{"compound": "the reaction MoOCl4* → MoOCl3* + Cl* on Mo(110) precovered with 7.1 CH3 per nm²", "system": "1.12 nm² cell", "method": "optB88-vdW//rev-vdW-DF2", "remark": "the same calculation in rev-vdW-DF2 missed its lab check on clean surfaces' barriers; the layer rearranges into a higher form than its reference, and a lower one may exist; the barrier may be too high, as the path starts above the reactants' lowest state", "activation barrier relative to the adsorbed reactant [eV]": 0.87}
{"compound": "HCl_ads → Cl_ads + H_ads on NiSi2(111), Si-terminated", "method": "RPBE//rev-vdW-DF2", "activation barrier relative to the adsorbed reactant [eV]": 0.42, "energy of the activated complex relative to the reactant in the gas phase [eV]": 0.43}
{"compound": "Rh(211): cyclo[C(CH2)CHCHCHCH]* → cyclo[C(CH)CHCHCHCH]* + H*", "method": "optB88-vdW//rev-vdW-DF2", "remark": "the same calculation in rev-vdW-DF2 missed its lab check", "activation barrier relative to the adsorbed reactant [eV]": 0.87, "energy of the activated complex relative to the reactant in the gas phase [eV]": -2.71}
{"compound": "Ni(111)-mediated cleavage SiH2OCH(CH2N(CH3)2)(CH3)_ads → dmap_ads + SiH2_ads", "system": "dmap: 1-dimethylamino-2-propoxide", "method": "RPBE//rev-vdW-DF2", "activation barrier relative to the adsorbed reactant [eV]": 1.07}
{"compound": "reaction Ni(dmap)2* → Ni(CH3N(CH3)CH2C(CH3)O)(dmap)* + H* on Al/Ni-terminated NiAl(110)", "system": "dmap: 1-dimethylamino-2-propoxide", "method": "r²SCAN+rVV10//rev-vdW-DF2", "remark": "the same calculation in rev-vdW-DF2 missed its lab check", "activation barrier relative to the adsorbed reactant [eV]": 1.27, "energy of the activated complex relative to the reactant in the gas phase [eV]": -1.22}
{"compound": "H2O_ad → OH_ad + H_ad on Al-terminated γ-TiAl (110)", "method": "RPBE//rev-vdW-DF2", "activation barrier relative to the adsorbed reactant [eV]": 0.48, "energy of the activated complex relative to the reactant in the gas phase [eV]": 0.22}
{"compound": "dissociation of adsorbed SiH2F into SiHF* and H* on Si-terminated C54 TiSi2(111)", "method": "optB88-vdW//rev-vdW-DF2", "remark": "the same calculation in rev-vdW-DF2 missed its lab check", "activation barrier relative to the adsorbed reactant [eV]": 0.28}
{"compound": "RuO3(ads) → RuO2(ads) + O(ads) on Ru(0001) at a C precoverage of 3.9 nm⁻²", "system": "1.02 nm² cell", "method": "r²SCAN+rVV10//rev-vdW-DF2", "remark": "the same calculation in rev-vdW-DF2 missed its lab check on clean surfaces' barriers; the layer rearranges into a higher form than its reference, and a lower one may exist; an adsorbed state may be short-lived; the search may have missed a lower arrangement of the layer", "activation barrier relative to the adsorbed reactant [eV]": 0.25}